Calculated properties

AM05 predicts that Sc2MgN (space group P6_3/mmc) has a near-Fermi-level density of states (DOS, window half-width ≈ 0.2 eV) of 1.000 states/eV per atom.
LAK gives Al4CuCo3 (space group P2/m) (+3.6% uniaxial deformation along [001], cell otherwise fixed) a near-Fermi-level density of states (DOS, window half-width ≈ 0.2 eV) of 0.478 states/eV per atom.
DFT (PBEsol) predicts that Hf3VCo4 (space group P4/mmm) (+1% biaxial strain in the (001) plane) has a near-Fermi-level density of states (DOS, window half-width ≈ 0.2 eV) of 1.071 states/eV per atom, a spin polarization near EF of 12.74 %, a largest on-site spin moment of 0.970 Bohr magnetons, a strain energy Es of 1.982 meV atom⁻¹ and an avg. in-plane stress (+ = tension) of 2.286 GPa.
DFT-LDA predicts that CdMo3 (space group Pm-3n) has a near-Fermi-level density of states (DOS, window half-width ≈ 0.2 eV) of 0.595 states/eV per atom.
optB86b-vdW predicts that SnAlNb6 (space group Pm-3) has a near-Fermi-level density of states (DOS, window half-width ≈ 0.2 eV) of 1.431 states/eV per atom.
vdW-DF-cx predicts that BaYCu2Ga2 (space group P-3m1) has a near-Fermi-level density of states (DOS, window half-width ≈ 0.2 eV) of 0.719 states/eV per atom.
r2SCAN meta-GGA predicts that FeMn2As (space group F-43m) (+1% uniaxial deformation along [111], cell otherwise fixed) (remark: doubtful) has a near-Fermi-level density of states (DOS, window half-width ≈ 0.2 eV) of 0.425 states/eV per atom, a mean Fermi speed of 2.783 10⁵ m/s, a spin polarization near EF of 95.54 % and a largest on-site spin moment of 3.037 Bohr magnetons.
DFT (PBEsol) predicts that Rh2Al2Sn (space group P-3m1) (on the lattice of Rh2In2Sn) has a near-Fermi-level density of states (DOS, window half-width ≈ 0.2 eV) of 0.482 states/eV per atom.